Calculated properties

SiOCH model surface of methylated a-SiO2 (2.8 Si-CH3/nm², 1.4 OH/nm²), reaction O-H* + Ru(tmm)(CO)3 → O-Ru(CO)3(tmm·H)* (Ru(tmm)(CO)3 = tricarbonyl(trimethylenemethane)ruthenium) at a full inhibitor layer of HCOOH (bound by HCOOH + OH* → CHO2* + H2O; 1.4 per nm²), less one molecule per cell,, 1.45 nm² surface unit cell
functional: ωB97M-V//r2SCAN+rVV10
remark: not checked against measurements; one patch of a glass that a learned potential made; the slab may have a lower form
transition-state energy (relative to the separated reactants): 2.17 eV
activation barrier (from the adsorbed state): 2.75 eV
shift of the transition-state energy by the inhibitor (inhibited less uninhibited surface, each at its best site): 1.54 eV
reaction energy (from the separated reactants to the adsorbed products): 0.96 eV

the reaction Mo(NH)(OH)Cl* → Mo(OH)Cl* + NH* on Mo/N-terminated β-Mo2N(001)
functional: rev-vdW-DF2
remark: a much lower path may exist
Mo-N distance in the transition state (breaking bond): 2.56 Å
magnitude of the transition state's imaginary frequency (rigid slab): 122 cm-1
net Bader charge on the adsorbate in the transition state: -1.23 e
zero-point correction to the forward barrier: -0.03 eV

diamond cubic silicon (space group #227), indium–vacancy pair, μ_tot(q = 0) = 1 μB, μ_tot(q = -1) = 2 μB
functional: HISS
remark: it has rearranged away from the named sites; the spin is unsure; such values missed their lab check
emission width at 0 K (electron capture at charge 0): 0.04 eV
emission width at 0 K (hole capture at charge -1): 0.05 eV

BH2OC(CH3)(CHC(CH3)(O))/Co(0001)
functional: detailed balance with unit sticking on rev-vdW-DF2
remark: this method missed its lab check on binding energies
log10 of the desorption rate constant in s⁻¹ (200 °C): 1.0
log10 of the desorption rate constant in s⁻¹ (300 °C): 4.2
log10 of the desorption rate constant in s⁻¹ (400 °C): 6.4

reaction [MoOF4(OH)]⁻ + HF ⇌ [MoOF5]⁻ + H2O in aqueous solution
functional: PBE0-D3(BJ)/SMD//B3LYP-D4 with no outer waters
remark: not checked against measurements, and ωB97M-V/SMD's mean absolute error on binding constants is 8.1 log units
log10 of the equilibrium constant at 25 °C: 2.2

gas-phase dissociative ionization e⁻ + GeH2Et → GeH2⁺ (as loosely held pieces) + C2H5 + 2 e⁻
functional: CCSD(T)//ωB97X-D3(BJ)
remark: not checked against measurements
thermochemical threshold energy at 0 K: 10.90 eV

CH2C(OH)CHCO* → CH2C(O)CHCO* + H* on Ru(0001)
functional: RPBE//rev-vdW-DF2
activation barrier from the adsorbed reactant: 0.50 eV
energy of the transition state relative to the gas-phase reactant: -1.24 eV

a parallel bilayer of MoSe2 sliding from AbA BcB to AbA CaC stacking, under a vertical pressure of 2 GPa, sites lettered from the bottom, anions in capitals
functional: r2SCAN+rVV10
remark: not checked against measurements
2D elastic constant C11 of one layer: 121.0 N/m
2D elastic constant C12 of one layer: 28.0 N/m

gas-phase reaction MoCl4 + SiH4 → MoHCl3 + SiH3Cl
functional: CCSD(T)//PBE0-D3(BJ)
remark: not checked against measurements
reaction enthalpy at 298 K: 15.1 kJ/mol

MgNi6Si6 (space group P6/mmm), r2SCAN structure
functional: PBEsol
ballistic conductance per area (across the (0001) plane): 0.724 ×10¹⁵ S/m²
ballistic conductance per area (across the (10-10) plane): 0.379 ×10¹⁵ S/m²
ballistic conductance per area (across the (11-20) plane): 0.383 ×10¹⁵ S/m²
ballistic conductance per area (across the (10-11) plane): 0.506 ×10¹⁵ S/m²

beta-gallium oxide, complex formed by the hydrogen interstitial and iron incorporated on the gallium sublattice, charge +1, spin 5/2, on the Ga site with 6 O at a mean 2.00 Å, about Cs symmetry, nucleus: O with 3 Ga at 1.86 to 2.08 Å and 1 Fe at 2.13 Å, 2.13 Å from the atom with the most spin, mean of 2 alike
functional: r2SCAN on HSE06 geometries
remark: in a test radical the isotropic part was over 25% off the all-electron value
isotropic ¹⁷O hyperfine coupling a: -10.8 MHz
axial ¹⁷O hyperfine coupling b (A∥ = a + 2b): -2.67 MHz

gaseous Al(CH3)3, 10 Pa in 100 Pa N2
functional: unimolecular rate theory on r2SCAN-D4//PBE0-D3(BJ)
remark: the same calculation in ωB97M-V missed its lab check on main-group rates
log10 of an upper bound on the total one-step unimolecular decomposition rate in s⁻¹ (100 °C): -27.1
log10 of an upper bound on the total one-step unimolecular decomposition rate in s⁻¹ (200 °C): -17.6
log10 of an upper bound on the total one-step unimolecular decomposition rate in s⁻¹ (300 °C): -11.4
log10 of an upper bound on the total one-step unimolecular decomposition rate in s⁻¹ (400 °C): -7.1
temperature at which an upper bound on the total one-step unimolecular decomposition rate reaches 0.01 s⁻¹: 575 °C